DFT results

Calculations on Sb on La's site in hexagonal La2O3 [P-3m1] (charge -1, spin 1/2, about Cs symmetry, nucleus: La with 7 O at 2.34 to 2.77 Å, 4.03 Å from the atom with the most spin, mean of 2 alike) with HSE06 (remark: this charge is never the stable one; the isotropic part lacks core polarization) yield an isotropic part of the ¹³⁹La hyperfine tensor of 21.5 MHz and an anisotropic HF constant b of ¹³⁹La (defined by A∥ = a + 2b) of 2.98 MHz.